Simulation summary

La2YBiTe2 (Imm2), -1.2% uniaxial strain along [001] by r2SCAN+SOC -> calculated E_gap 0.00 eV
ordered Cd0.4Mg0.6Se (I-4m2) by LDA -> calculated minimum direct energy gap 1.234 eV